With r²SCAN, we obtain for monoclinic Li2 Np1 O6 Rh1 in No. 14 an abs(m_spin) on Rh (SOC) of 0.49 μB and an abs(m_spin) on Np (SOC) of 0.96 μB.
Calculations on K2CrSnBr6 in P21/c with r2SCAN+U+rVV10 yield an abs(m_spin) on Cr (SOC) of 3.57 μB and a net spin moment with SOC of 4.00 μB per formula unit.
Calculations on orthorhombic Fe1 Mn1 Ta1 in No. 74 with r²SCAN yield an abs(m_spin) on Ta (SOC) of 0.47 μB, an abs(m_spin) on Mn (SOC) of 2.36 μB, an abs(m_spin) on Fe (SOC) of 2.15 μB and a net spin moment with SOC of 3.76 μB per formula unit.
With r²SCAN, we obtain for CeCuNpS4 in P21/m an abs(m_spin) on Ce (SOC) of 0.96 μB and an abs(m_spin) on Np (SOC) of 3.41 μB.
With r2SCAN+U+rVV10, we obtain for triclinic Au1 Br3 Cl1 Fe1 in No. 1 an abs(m_spin) on Fe (SOC) of 3.79 μB, an abs(m_spin) on Br (SOC) of 0.12 μB and an abs(m_spin) on Cl (SOC) of 0.16 μB.
Calculations on monoclinic Cs2 O6 Os1 Rb3 in No. 12 with r²SCAN yield an abs(m_spin) on Os (SOC) of 0.38 μB and a net spin moment with SOC of 0.93 μB per formula unit.
Calculations on 1T-niobium ditelluride in No. 164 with r2SCAN+rVV10 yield an abs(m_spin) on Nb (SOC) of 0.22 μB.
Calculations on Sr2CuWO6 in I4/mmm with r²SCAN yield an abs(m_spin) on Cu (SOC) of 0.72 μB and a net spin moment with SOC of 1.00 μB per formula unit.